First-principles data

- Cu2HgPbSe2Te2 (C2, no. 5), -3% uniaxial strain along [001]: PET-MAD-S 1.6 (machine-learned potential) energy relative to the unstrained cell 1.872 meV/atom, uniaxial stress, positive in tension -0.654 GPa
- NaBrF2 (R-3m), -3.6% biaxial strain in the (0001) plane, other dimensions held: WC energy relative to the unstrained cell 8.152 meV/atom, mean in-plane stress, positive in tension -2.116 GPa
- Cr5B3 (I4/mcm, no. 140), -0.75% biaxial strain in the (001) plane: PET-MAD-S 1.6 (machine-learned potential) energy relative to the unstrained cell 1.633 meV/atom, mean in-plane stress, positive in tension -3.922 GPa
- Sr2Pd4As3Pb (P-4m2, no. 115), -1.5% biaxial strain in the (110) plane: r2SCAN (remark: doubtful) energy relative to the unstrained cell 3.289 meV/atom
- Ti3Al (P63/mmc), +1.8% shear strain between [1-100] and [0001]: r2SCAN energy relative to the unstrained cell 1.146 meV/atom, shear stress 1.232 GPa
- SiGe (P-6m2), -0.75% biaxial strain in the (10-10) plane: Tersoff (force field) energy relative to the unstrained cell 1.417 meV/atom, mean in-plane stress, positive in tension -1.437 GPa
- Pb7S3Se3Te (R3m, no. 160), -2% biaxial strain in the (0001) plane: r2SCAN energy relative to the unstrained cell 5.855 meV/atom, mean in-plane stress, positive in tension -1.612 GPa
- Ba2HgSbBi (Cmc2_1, no. 36), +1.5% biaxial strain in the (001) plane: SevenNet-l3i5 (machine-learned potential) energy relative to the unstrained cell -2.622 meV/atom, mean in-plane stress, positive in tension -0.202 GPa
- anti-K2NiF4-type Ca4As2O, +1.5% biaxial strain in the (100) plane: PET-MAD-S 1.6 (machine-learned potential) energy relative to the unstrained cell 4.483 meV/atom, mean in-plane stress, positive in tension 2.050 GPa
- Fe3CoMnNi (P4mm), -0.8% biaxial strain in the (001) plane: PET-OMat-S (machine-learned potential) energy relative to the unstrained cell 0.466 meV/atom, mean in-plane stress, positive in tension -0.795 GPa
- In3Al2Sb3As2 (Cm, no. 8), +2% biaxial strain in the (001) plane, other dimensions held: r2SCAN energy relative to the unstrained cell 8.913 meV/atom, mean in-plane stress, positive in tension 2.300 GPa
- Ca2Ni6Cu3Ag (Imm2, no. 44), -0.75% uniaxial strain along [001]: MACE-MPA-0 (machine-learned potential) energy relative to the unstrained cell 0.335 meV/atom, uniaxial stress, positive in tension -0.968 GPa
- WV2O6 (P42/mnm), +0.75% uniaxial strain along [100]: PET-OMat-S (machine-learned potential) energy relative to the unstrained cell 0.283 meV/atom, uniaxial stress, positive in tension 1.086 GPa
- Pb5S2Se2Te (C2/m), -1.5% uniaxial strain along [010]: PBEsol energy relative to the unstrained cell 2.848 meV/atom, uniaxial stress, positive in tension -2.167 GPa
- zinc-blende GaN (F-43m), -1.6% uniaxial strain along [110]: PBEsol energy relative to the unstrained cell 2.914 meV/atom, uniaxial stress, positive in tension -4.620 GPa
- Mg2Zn3SSe4 (R3m, no. 160), +3% biaxial strain in the (10-10) plane: PET-MAD-S 1.6 (machine-learned potential) energy relative to the unstrained cell 13.17 meV/atom, mean in-plane stress, positive in tension 2.921 GPa